Computed values

1. Tl2LaRbI6 [R3], neutral lanthanum-on-thallium antisite defect (site 1 of 2), 30-atom supercell: r²SCAN net spin moment of the cell 2 μB, largest spin moment on one atom 0.475 μB